DFT results

| Crystal | Symmetry | System | Theory | Remark | Result |
|---|---|---|---|---|---|
| the aqueous cleavage of the Si-N bond of Si(NH2)(OH)2-NH2 (a cluster model of silicon nitride) by two HF | - | 3 further explicit waters, etchant at 1 mol/L, its parts already together, associative path | LC-ωPBE-D3(BJ)/SMD//B3LYP-D4 | this method missed its lab check; the change with temperature is unreliable; ωB97M-V's Si-N barriers are far below those from measured etch rates | log10 of the Eyring rate per bond in s⁻¹ (80 °C, 1 mol/L of preassociated etchant) 6.1 |
| reduced-density amorphous InGaZnO₄ (ρ = 5.24 g cm⁻³) | - | Ga atom (neighbours O at 1.84, 1.85 and 1.85 Å; H at 1.67 Å; nearest metal Zn at 2.86 Å; 1.67 Å from the defect) at an O vacancy holding one H (charge 0; as H on metal; the missing O was bonded to 2 Ga and 1 Zn; nearest metals Ga at 2.1 Å, Ga at 2.5 Å, Zn at 2.7 Å, Ga at 3.4 Å and In at 3.4 Å) | HSE06 on r²SCAN geometries | not checked against measurements; a learned potential made the glass; this method's Ga and In couplings were 30 to 70% too small in two measured radicals; the isotropic part lacks core polarization; this form is never the stable one in HSE06 | isotropic ⁶⁹Ga hyperfine coupling 312 MHz; principal ⁶⁹Ga hyperfine value (smallest in size) 296 MHz; principal ⁶⁹Ga hyperfine value (middle in size) 297 MHz; principal ⁶⁹Ga hyperfine value (largest in size) 343 MHz |
| InP (F-43m) with Hg on 1.56% of the In sites (3.1×10²⁰ cm⁻³) | - | periodic array of neutral dopants, at the undoped r2SCAN+rVV10 lattice, no spin-orbit coupling | LAK on r²SCAN geometries | not checked against measurements | shift of the valence band edge on doping (aligned at the host's cores) 0.091 eV; spectral weight kept by the valence band edge 86 %; share of the valence band edge on Hg 4.2 %; shift of the conduction band edge on doping (aligned at the host's cores) 0.016 eV; spectral weight kept by the conduction band edge 100 %; share of the conduction band edge on Hg 0.5 % |
| non-crystalline In-Ga oxide of metal composition In:Ga = 2:1 | - | O atom (bonded to 2 In and 1 Ga; 3.76 Å from the defect) at interstitial H (charge -1; as H on metal; nearest metals In at 1.9 Å, In at 1.9 Å, Ga at 2.3 Å, In at 3.2 Å and Ga at 3.3 Å) | HSE06 on r²SCAN geometries | such values missed their lab check; a learned potential made the glass; usually not the lowest form at this charge | quadrupole coupling C_Q of ¹⁷O 4.38 MHz |
| non-crystalline In–Ga–Zn oxide with [In]:[Ga]:[Zn] = 3:2:1 | - | O atom (bonded to 1 In and 2 Ga; 3.50 Å from the defect) at interstitial H (charge -1; as H on metal; nearest metals Ga at 1.7 Å, Zn at 1.7 Å, Ga at 2.4 Å, In at 2.9 Å and In at 2.9 Å) | DFT-r2SCAN | not checked against measurements; a learned potential made the glass; usually not the lowest form at this charge; without the cell's charged background, about 0.2 eV higher per unit of positive charge; with the core hole its sign may differ | initial-state O 1s binding-energy shift (relative to its element's mean in the defect-free film) -0.53 eV; initial-state O 1s binding-energy shift (relative to the same atom without the defect) -0.12 eV |
| amorphous Al2O3 on amorphous InGa3Zn2O8 | - | O atom (bonded to 1 H at 1.00 Å, 1 Ga at 1.84 Å and 1 Zn at 2.02 Å; bonded to the added H; 0.7 Å into the amorphous InGa3Zn2O8 from the interface) at N on O's site with added H (charge +4; spin moment 2 μB; 0.4 Å into the amorphous InGa3Zn2O8 from the interface) in a stack | HSE06 ΔSCF | atoms' shifts narrowly missed their lab check; one small model of the interface; the mean of any spin-split line; includes a wider rearrangement of the stack; an unsure alignment | core-level O 1s binding-energy shift (relative to the same atom without the defect) 2.03 eV |
| neutral Si–O bond hydrolysis in Si(OH)F₂–OSiH₃ (SiO₂ cluster model) in water | - | 2 further explicit waters, in pure water, associative path | ωB97M-V/SMD//B3LYP-D4 | this method missed its lab check; the change with temperature is unreliable | Gibbs energy barrier at 80 °C (largest rise from the reactants or any minimum reached first) 61.8 kJ/mol; log10 of the Eyring rate per bond in s⁻¹ (80 °C, in pure water) 3.7; Gibbs energy barrier at 160 °C (largest rise from the reactants or any minimum reached first) 75.1 kJ/mol; log10 of the Eyring rate per bond in s⁻¹ (160 °C, in pure water) 3.9 |
| GaN (P63mc) with Mn on 2.78% of the Ga sites (1.2×10²¹ cm⁻³) | - | periodic array of neutral dopants, at the undoped r2SCAN lattice, site symmetry 3m, no spin-orbit coupling | HSE06 on r²SCAN geometries | not checked against measurements | dopant scattering potential for electrons (rms matrix element times cell volume, between states 0.61 Å⁻¹ apart and 1.21 eV from the band edge) 24 eV Å³ |
| bare Ru(0001) | - | C atom (bonded to H and 2 C, and to Ru of the surface; one of 5 alike) of intact adsorbed benzaldehyde, coverage 0.99 per nm² | RPBE ΔSCF on r²SCAN+rVV10 geometries | not checked against measurements | core-level C 1s binding-energy shift (relative to C bonded to H and 2 C in gaseous benzaldehyde, a mean over 5 such atoms, after adding the adsorbate-free surface's work function) -1.44 eV |
| Mo(CO)₆* → Mo(CO)₅* + CO* on tetragonal MoSi₂(112) (Si-terminated) with 6.1 Cl/nm² preadsorbed | - | 1.65 nm² cell | r²SCAN+rVV10//rev-vdW-DF2 | the same calculation in rev-vdW-DF2 missed its lab check on clean surfaces' barriers; the surface itself rearranges; the search may have missed a lower arrangement of the layer; may include a further rebuilding of the surface | activation barrier from the adsorbed reactant 1.59 eV; energy of the transition state relative to the gas-phase reactant 1.00 eV |
| InP | - | hydrogen–magnesium defect pair (Hᵢ–Mg_In), charge 0, C3v symmetry, local vibrational mode: the highest of 8, mainly a stretch of P-H | RPBE at r²SCAN's lattice | the cell may be too small | harmonic wavenumber (64-site cell, one k-point) 2435 cm-1 |
| rhombohedral Sb₂Te₃ | - | beryllium-on-antimony substitution (BeSb), in the growth that favours it most, with chemical potentials relative to the elements of -0.92 eV for Be and -0.33 eV for Sb | r²SCAN+rVV10 with HSE06 band edges | an unsure finite-size correction; not checked against measurements | formation energy with Fermi level at valence band top (charge -1) 0.76 eV; formation energy with Fermi level in mid gap 0.55 eV |
| Si₀.₅Ge₀.₅(100)(2×1) with one H on each dimer atom and 2.4 HCl per nm² adsorbed onto it | - | removal of one surface atom as SiCl3(g), 1.23 nm² cell | r²SCAN+rVV10 | not checked against measurements; a rebuilt layer, which a real surface needn't reach; an upper bound; one random arrangement of the alloy | removal energy (at the easiest site found, with any ligands taken from the surface) 3.00 eV |
| zinc-blende SiC | - | hydrogen–vacancy defect pair (Hᵢ–Vac_C), 3C polytype, charge 0, C2v symmetry, local vibrational mode: the highest of 2, an asymmetric Si-H-Si stretch | PBEsol at r²SCAN's lattice | rough, as the stretch pulls hard on its neighbours | harmonic wavenumber 1407 cm-1 |
| HfO₂ in the tetragonal P42/nmc structure with 3.12% N and 3.12% H on the anion sublattice | - | stress-free, Hf32O60N2H2 cell | DFT-r2SCAN | the same calculation in r2SCAN+rVV10 missed its lab check; the tetragonal cell is distorted, and is tetragonal only on average; linear only in small fields; functionals disagree widely | mean static permittivity (at fixed strain) 44.0; lowest principal static permittivity (at fixed strain) 19.0; middle principal static permittivity (at fixed strain) 46.8; highest principal static permittivity (at fixed strain) 66.1 |
| otherwise clean GaSb(110) surface | - | reaction C2H5* → H* + C2H4(g) (β-hydride elimination; the group's β H atom goes to a surface Sb atom that is three or more bonds from its site) at two bonded surface atoms (Ga-C2H5 and bare Sb), 1.58 nm² cell | HSE06-D3(BJ)//r²SCAN+rVV10 | not checked against measurements; its electronic state is in doubt | reaction energy (to the separated products) 2.07 eV; reaction energy (to the separated products, at the best site found) 1.63 eV; reaction energy (to the adsorbed products, before desorption) 1.67 eV |
| SiMe3(OMe) adsorbed on bare monoclinic ZrO2(-111) | - | coverage 0.75 per nm², intact | RPA+rSE@PBEsol//r²SCAN+rVV10 | not checked against measurements; at best metastable, as a reacted form is lower in r2SCAN+rVV10 | adsorption energy (negative if bound) -1.33 eV |
| Ru₂Al₃ | I4/mmm | scandium-on-aluminum substitution (ScAl), the lowest of the inequivalent sites, rich limits set by the pure elements or spontaneous vacancies, ignoring other compounds | RPBE on r²SCAN geometries | not checked against measurements | solution energy (Ru-rich, Sc from bulk Sc) -1.04 eV; solution energy (Al-rich, Sc from bulk Sc) 0.09 eV |
| wurtzite ZnO with Mn on 25% of the cation sites | - | stress-free, one quasi-random Zn36Mn12O48 cell, uniform polarization reversal through the layered hexagonal structure | HSE06 on r²SCAN+rVV10 geometries | not checked against measurements; an electronic state is unsure; a structure has almost no gap, so the k-mesh may be too coarse | switching barrier 101.9 meV per formula unit |
| non-crystalline In–Ga–Zn oxide with [In]:[Ga]:[Zn] = 2:3:1 | - | O atom (neighbours Ga at 1.85 Å (which has 4 O), Ga at 1.86 Å (4 O), Zn at 2.01 Å (4 O)), defect-free, quenched sample 5 | HSE06 ΔSCF on r²SCAN geometries | not checked against measurements; a learned potential made the glass | core-level O 1s binding-energy shift (relative to its element's mean in the defect-free film) 0.08 eV |
| ZrN | Fm3̄m | in tension along [110], other stresses relaxed | RPBE | past the first instability in r2SCAN | true tensile stress (at 22.5% tensile strain) 39.4 GPa; true tensile stress (at 25% tensile strain) 39.8 GPa; true tensile stress (at 27.5% tensile strain) 40.3 GPa; true tensile stress (at 30% tensile strain) 40.5 GPa; true tensile stress (at 32.5% tensile strain) 40.4 GPa; true tensile stress (at 35% tensile strain) 40.3 GPa |
| a single Si adatom on Ir(110) | - | - | transition-state theory on RPBE with PBEsol's prefactor | the same calculation in r2SCAN+rVV10 missed its lab check on barriers; the prefactor is assumed, and may be tenfold off | rate per path of exchange with a surface atom (25 °C) 0.00058 s⁻¹; rate per path of exchange with a surface atom (100 °C) 0.81 s⁻¹; rate per path of exchange with a surface atom (250 °C) 3100 s⁻¹; rate per path of exchange with a surface atom (400 °C) 300000 s⁻¹ |
| bond-breaking step MoOCl₄* → MoCl₄* + O* on silicon-precovered molybdenum (321), 5.4 Si nm⁻² | - | 1.11 nm² cell | harmonic transition-state theory on RPBE//rev-vdW-DF2 | it may split as it lands; the barrier may be too high, as the path starts above the reactants' lowest state; may be too fast, as any rise to the separated fragments isn't counted; further bonds break past the saddle | log10 of the forward rate constant in s⁻¹ (200 °C) 7.0; log10 of the forward rate constant in s⁻¹ (300 °C) 8.1; log10 of the forward rate constant in s⁻¹ (400 °C) 8.8 |
| Sb-substituted InAs (F-43m, 1.56% Sb occupancy on the As site, 2.8×10²⁰ cm⁻³) | - | periodic array of neutral dopants, at the undoped r2SCAN+rVV10 lattice, no spin-orbit coupling | TASK on r²SCAN geometries | not checked against measurements | dopant scattering potential for electrons (rms matrix element times cell volume, between states 0.45 Å⁻¹ apart and 1.25 eV from the band edge) 58 eV Å³ |
| α-cristobalite SiO₂(101) with single silanols (one OH per surface Si) at 4.9 per nm² | - | reaction O-Ni(C5H5)* + H2O → O-Ni(OH)* + CpH (co-reactant's ligand exchange; following O-H* + NiCp2 → O-Ni(C5H5)* + CpH; the grafted Ni is bonded to one O of the surface), 1.63 nm² cell | RPBE//r²SCAN+rVV10 | r2SCAN+rVV10 missed its lab check on barriers; a higher saddle may lie on the way | activation barrier (from the adsorbed state) 1.49 eV; transition-state energy (relative to the separated reactants) 1.28 eV; reverse barrier (from the adsorbed products) 0.44 eV; overall barrier (largest rise from any state to a later one, desorption included) 1.49 eV |
| threefold-coordinated Si atom with one dangling bond and three O neighbours, near the interface between SiO₂ and Si₀.₇₅Ge₀.₂₅(110) strained to the Si lattice | - | 4.3 Å into the amorphous SiO2 from interface 2, total charge 0, reaction: Si-H + HCl → Si-Cl + H2 | DFT-HSE06 | one path at one site in one model; an end point may not be fully relaxed; the reactants have a lower arrangement; not checked against measurements | forward barrier 1.01 eV; reaction energy (final less initial state) -1.53 eV |
| the aqueous cleavage of the B-O bond of BF2-OSi(OH)3 (a cluster model of borosilicate glass) by H3PO4 | - | 3 further explicit waters, etchant at 1 mol/L, associative path | ωB97M-V/SMD//B3LYP-D4 | this method missed its lab check; the change with temperature is unreliable; rough, as its top isn't a saddle | log10 of the Eyring rate per bond in s⁻¹ (80 °C, 1 mol/L of etchant) 1.5 |
| amorphous HfO₂ with a surface OH density of 6.7 nm⁻² | - | intact adsorbed SiH2, coverage 0.84 per nm² | r²SCAN on r²SCAN+rVV10 geometries | one small patch, and a learned potential made the glass; at best metastable, as a reacted form is lower; a bond of the surface opens | shift of the vacuum level by the adsorbate (relative to the adsorbate-free surface) 0.11 eV |
| non-crystalline In–Ga–Zn oxide with [In]:[Ga]:[Zn] = 1:3:6 | - | Zn atom (bonded to 4 O at 1.96 to 2.02 Å), defect-free, quenched sample 6 | DFT-r2SCAN | such values missed their lab check; a learned potential made the glass | quadrupole coupling C_Q of ⁶⁷Zn 22.9 MHz; field-gradient asymmetry η 0.48 |
| zinc-blende CdTe | F-43m | As on Te's site, net spin 1 μB at charge 0 and 0 μB at charge -1 | HISS | one charge is never the lowest (negative U); from an extrapolated curve; such values missed their lab check | relaxation energy (charge 0, from the geometry of charge -1) 0.29 eV; Huang Rhys factor (charge 0, from the geometry of charge -1) 32 |
| anatase TiO2 | I41/amd | Co on Ti's site, charge -2, spin 3/2, about C2 symmetry, nucleus: O with 2 Ti at 1.83 to 1.92 Å and 1 Co at 2.02 Å, 2.02 Å from the atom with the most spin, mean of 2 alike | r²SCAN on HSE06 geometries | - | quadrupole coupling eQVzz/h of ¹⁷O -1.03 MHz; net spin on the atom (in its Voronoi cell) 0.041 electrons |
| non-crystalline In–Ga–Zn oxide with [In]:[Ga]:[Zn] = 3:1:2 | - | O atom (bonded to 3 In and 1 Ga; 2.69 Å from the defect) at an O vacancy with one H 2.1 Å away (charge -1; as H on metal; the missing O was bonded to 3 In; the metals nearest to the vacant site are In at 1.8 Å, In at 2.1 Å, In at 2.5 Å, In at 3.7 Å and In at 3.7 Å) | LAK on r²SCAN geometries | such values missed their lab check; a learned potential made the glass; the structure isn't a minimum in HSE06; it may ionize in a larger cell; metals trap two of the electrons, and in HSE06 such forms are almost never as stable as charge +1 | quadrupole coupling C_Q of ¹⁷O 2.57 MHz |